First-principles data

Al<sub>3</sub>AgY<sub>2</sub> (Fmmm, no. 69) by r²SCAN → permittivity at 633 nm (ε1) -2.6, permittivity at 633 nm (ε2) 12
Y2Pd3Ga4 (Cmce) by r²SCAN → field gradient Vzz (Y) -5.48 ×10²¹ V/m², field gradient's asymmetry (Y) 0.69